First-principles data

According to PET-OMAD-S (machine-learned potential), Ti3HfSi3Ge (#6) (+2.4% (010) biaxial strain) has an energy relative to the unstrained cell of 12.58 meV/atom and a mean in-plane stress, positive in tension of 5.231 GPa.

At the r2SCAN+rVV10 level, chromium(VI) oxide (#40) (-1.2% (001) biaxial strain) shows an energy relative to the unstrained cell of 0.848 meV/atom and a mean in-plane stress, positive in tension of -0.878 GPa.